Calculated properties

HSE gives threefold-coordinated Ge atom bonded to two Ge and one O, close to the Al2O3/Ge(001) interface (0.3 Å into the Ge from interface 2, the lower (001) face of Ge against Al2O3, total charge 0, reaction: Ge-H + H′2 → Ge-H′ + HH′) (remark: one path at one site in one model; not checked against measurements) a reactant-state energy measured from the neutral passivated site and a gas-phase H2 molecule at infinite separation of 0.36 eV and an energy of the final configuration relative to an isolated uncharged passivated centre and one H2 molecule in vacuum of 0.36 eV.

HSE gives the (V_Al + Zr_Al) complex in aluminum nitride (AlN) (charge +1, spin 3/2, about Cs symmetry, nucleus: Al with 4 N at 1.87 to 1.88 Å, 1.88 Å from the atom with the most spin, mean of 2 alike) (remark: the ground state is unsure) a ²⁷Al quadrupolar coupling constant of 2.92 MHz, an asymmetry parameter of the electric-field-gradient (EFG) tensor of 0.87, an atomic spin population (Voronoi partitioning) of 0.000 electrons, a site-projected net spin of s character (PAW sphere) of -0.003 electrons, a local p-channel spin population (PAW-sphere projection) of -0.005 electrons and a d-projected spin magnetization within the atom's PAW sphere of 0.004 electrons.

r²SCAN gives substitutional Bi on the Ti site in amorphous Ti35Al15N50 (arithmetic mean over sites) (remark: not checked against measurements; a learned potential made the glass; some hops don't start from their lowest state; only 1 site gave a value; sites were chosen for an easy hop of the host's atom) an Em into a neighbouring V_Ti of 0.07 eV.

GGA-PBEsol predicts that N segregated at the Σ7 (321)[-111] symmetric tilt grain boundary in fcc Cu (0.96 nm² per solute atom) (remark: the same calculation in r2SCAN missed its lab check) has a segregation energy from interstitial solution in bulk copper to the energetically most favourable site (negative if bound) of -0.54 eV.